First-principles data

Formula & Space group & Functional & Electron effective mass m* [m₀] \\
\hline
HgGa2S2Se2 & C2 & DFT-r2SCAN & 0.17 \\